DFT results

r2SCAN predicts that Ba1 La5 Zn4 in #123 has a Vzz(Ba) of -7.67 ×10²¹ V/m², an asymmetry parameter η of the Ba EFG tensor of 0.00, an absolute value of eQV_zz/h at the barium nucleus of 43.8 MHz and a highest Ba NQR frequency of 21.9 MHz.
r2SCAN gives Al1 P3 in #166 a Vzz(Al) of 0.91 ×10²¹ V/m², an asymmetry parameter η of the Al EFG tensor of 0.00, an absolute value of eQV_zz/h at the aluminum nucleus of 3.23 MHz, a highest Al NQR frequency of 0.970 MHz, a Vzz(P) of -6.84 ×10²¹ V/m² and an asymmetry parameter η of the P EFG tensor of 0.61.